Formula  Symmetry  Case  Functional  Remark  Result
alpha-quartz silica  -  complex formed by a H interstitial defect and N on the O site, total spin moment of 1 μB in the -1 charge state and 0 μB in the -2 charge state, with a metastable structure in the -2 charge state  r2SCAN meta-GGA  one charge is never the lowest (negative U); the pair isn't bound at some charges; this method missed its lab check  (2-/-) defect level above the top of the valence band 5.48 eV; (2-/-) defect level below the bottom of the conduction band 1.12 eV
tetragonal strontium titanate  I4/mcm  Co on the Ti site, total magnetic moment 4 μB for q = -1 and 3 μB for q = -2  HISS  depends on the cell's size; may include a distortion of the host itself; this method missed its lab check  (2-/-) defect level above the top of the valence band 1.95 eV; (2-/-) defect level below the bottom of the conduction band 2.11 eV
rhombohedral bismuth telluride  -  O interstitial defect  DD-RSH-CAM  a lower state may be missing; spin-orbit coupling matters here, and is left out; a charge may not be stable; this method missed its lab check  (2-/0) defect level above the top of the valence band 0.44 eV; (2-/0) defect level below the bottom of the conduction band 0.25 eV
cubic yttrium oxide  Ia-3  Fe on the Y site, lattice site of multiplicity 8 and Wyckoff letter a, bonded to 6 O, bond lengths averaging 2.28 Å  DD-RSH-CAM  less sure for a partly filled d or f shell; a charge may not be stable; the carriers may be the host's own; the host's gap may be too wide; this method missed its lab check  (2-/-) defect level above the top of the valence band 6.93 eV; (2-/-) defect level below the bottom of the conduction band 0.15 eV
zinc-blende GaAs  F-43m  Be on Ga's site next to a vacancy of Ga, net spin 3 μB at charge -1 and 2 μB at charge -2, in a metastable form at charge -1  HISS  the spin is unsure; the pair isn't bound at some charges; this method missed its lab check  (2-/-) defect level above the top of the valence band 0.53 eV; (2-/-) defect level below the bottom of the conduction band 1.19 eV
inverse spinel zinc orthostannate  P4<sub>1</sub>22  W interstitial defect  G0W0@r2SCAN + r2SCAN relaxation energies  a lower state may be missing; the guest may have taken a host atom's site; spin-orbit coupling matters here, and is left out; less sure for a partly filled d or f shell; an unsure finite-size correction; the host's gap may be too narrow; not converged with the cell's size; not checked against measurements  (5+/6+) defect level above the top of the valence band 1.06 eV
zircon (ZrSiO<sub>4</sub>)  -  N on the O site, total magnetic moment 0 μB for q = +1 and 1 μB for q = 0  HISS  one charge is never the lowest (negative U); the same atoms are lower as another defect; this method missed its lab check  (0/+) defect level above the top of the valence band 1.93 eV; (0/+) defect level below the bottom of the conduction band 5.49 eV
WO3  P21/c  N on O's site, on the 4e site with 2 W neighbours at a mean 1.97 Å  DD-RSH-CAM  a charge may not be stable; the carriers may be the host's own; this method missed its lab check  (5+/6+) defect level above the top of the valence band 1.03 eV; (5+/6+) defect level below the bottom of the conduction band 2.83 eV